Computed values

| Compound | Space group | System | Functional | Result |
|---|---|---|---|---|
| SrCdSi | F-43m | - | r2SCAN+rVV10 | volume 27.4 Å³/atom |
| Rb4KTlCd2Ga2Se8 | Pc | - | HSE06 hybrid DFT | volume 33.0 Å³/atom |
| TaNbGeSi₃ | P4mm | - | r2SCAN meta-GGA | net moment 0.00 μB/atom |
| BaBe₃O₄(101̄0) slab | P6̄2c | - | r2SCAN meta-GGA | surface energy 1.19 J/m2 |
| SeO₂ | P4₁2₁2 | - | HSE06 hybrid DFT | computed band gap 3.88 eV |
| CsSc2SbO6 | R-3 | - | r2SCAN meta-GGA | energy of formation -2.75 eV/atom |
| AcNpO₄ | R3̄m | - | r2SCAN+U | density 9.96 g/cm³; energy above competing phases 41 meV/atom |
| Na₃VMn₆Ga₂As₈(101̄0) slab | P3̄m1 | - | r2SCAN meta-GGA | surface energy 0.65 J/m2 |
| Ca₅Pb₃Zr₈O₂₄ | Pmc2₁ | - | r2SCAN meta-GGA | net moment 0.00 μB/atom |
| LaZnGaAs2O | P-3m1 | temperature: 300 | Boltzmann equation in PET-MAD, on a structure that the potential relaxed and DFT didn't | share of the lattice thermal conductivity that is tunnelling between modes at 300 K by the Boltzmann equation in a learned potential 2.70 %; share of the heat-carrying phonons' scattering that is by four-phonon collisions at 300 K by the Boltzmann equation in a learned potential 12.4 %; free path beyond which half of the heat is carried at 300 K by the Boltzmann equation in a learned potential 22.5 nm; lattice thermal conductivity along a at 300 K by the Boltzmann equation in a learned potential 7.03 W/(m K); lattice thermal conductivity along b at 300 K by the Boltzmann equation in a learned potential 7.03 W/(m K); lattice thermal conductivity along c at 300 K by the Boltzmann equation in a learned potential 0.83 W/(m K) |
| LaGaN₂ | P2₁2₁2₁ | - | an optimally tuned hybrid with spin-orbit coupling | computed band gap 3.08 eV |
| Cd₅Ga₂Sb₂S₅(110) slab | Imm2 | - | r2SCAN+rVV10 | surface energy 0.64 J/m2 |
| MoTcAlB₂ | Cmcm | spin-orbit: if heavy | r2SCAN meta-GGA | resistivity at 300 K of a square wire 8 nm wide in r2SCAN, with any correction for spin-orbit coupling 30.4 μΩ cm |
| Sr₄Ga₈Ge₁₅ | I4̄2m | - | r2SCAN+rVV10 | energy of formation -0.34 eV/atom |
| Fe2SnS4 | P-42m | - | r2SCAN meta-GGA | computed least direct gap 0.33 eV |
| MgGeSb2 | I-42d | wavelength: 850, thickness: 1000, diameter: 20, bias: 1, gap: HSE06, bands: hse06 | a photodiode's simulation (drift-diffusion, with HSE06's gap and carriers and r2SCAN's spectrum) | photodiode bandwidth 44.42 GHz; quantum efficiency at 850 nm 100 %; bandwidth-efficiency product 44.41 GHz; saturation current density 3071.4 A/cm² |
| CdGa2GeAs4 | P2221 | - | r2SCAN+rVV10 | lattice thermal conductivity along a at 300 K by the Boltzmann equation in r2SCAN 8.89 W/(m K); lattice thermal conductivity along b at 300 K by the Boltzmann equation in r2SCAN 8.50 W/(m K); lattice thermal conductivity along c at 300 K by the Boltzmann equation in r2SCAN 10.01 W/(m K); free path beyond which half of the heat is carried at 300 K by the Boltzmann equation in r2SCAN 135.6 nm; mean lattice thermal conductivity with one isotope of each element at 300 K by the Boltzmann equation in r2SCAN 9.27 W/(m K); share of the heat-carrying phonons' scattering that is by four-phonon collisions at 300 K by the Boltzmann equation in r2SCAN 12.9 % |
| Tl₂PdAs₄Se₈ | Cm | - | r2SCAN+rVV10 | energy of formation -0.23 eV/atom |
| Ge2Bi2Po3Te2 | P-3m1 | - | HSE06, intrinsic part, bands filled at 300 K | spin Hall conductivity in HSE06 69 ħ/e S/cm; spin Hall conductivity in HSE06 with the spin along its own flow 40 ħ/e S/cm |
| La3Au3Bi2Sb2 | I213 | - | HSE06 hybrid DFT | computed least direct gap 0.87 eV; density 10.26 g/cm³; energy above competing phases 1 meV/atom |
| Cr2SiB2 | Cmmm | - | phonons alone in PBEsol, at 300 K | mean free path of electrons at 300 K 12.0 nm |
| In4P2Te2Se | Imm2 | - | r2SCAN+rVV10 | volume 29.9 Å³/atom |
| Sc4SiN3 | P63/mmc | - | r2SCAN, from the optical spectrum | plasma energy of the free electrons 3.30 eV |
| TiFeIrGa | F4̄3m | - | r2SCAN meta-GGA | shear modulus 120 GPa; Young's modulus 301 GPa |